Computed values

* SiC (F-43m), in shear on (110) along [1-10], other stresses relaxed: DFT-r2SCAN interatomic distance of the most elongated Si-C neighbor pair at 0% applied shear strain 1.886 Å, interatomic distance of the most elongated Si-C neighbor pair at 1.4% applied shear strain 1.886 Å, interatomic distance of the most elongated Si-C neighbor pair at 3.5% applied shear strain 1.886 Å, interatomic distance of the most elongated Si-C neighbor pair at 7% applied shear strain 1.888 Å, interatomic distance of the most elongated Si-C neighbor pair at 10.5% applied shear strain 1.890 Å, interatomic distance of the most elongated Si-C neighbor pair at 14% applied shear strain 1.893 Å